{"formula": "SnBi(001) surface", "sg": "Cmce", "case": "9.7 Å thick layer", "xc": "PBEsol", "density of states within about 0.2 eV of the Fermi level [states/eV per atom]": 0.554}